Within PBEsol, CsLaNb2O7 in P4/mmm is found to have a formation energy from the elements of -2.96 eV atom⁻¹.